DFT results

r2SCAN run on Fr2TlZrOF5 [I4mm] finished: electrons per atom (filled shells, O 2p) = 4.9, band centre from the valence band top (filled shells, O 2p) = -1.00 eV, electrons per atom (filled shells, F 2p) = 5.6, band centre from the valence band top (filled shells, F 2p) = -3.60 eV
r2SCAN+U run on K2Co2PdO6 [C2/m] finished: net magnetic moment = 0.00 μB/atom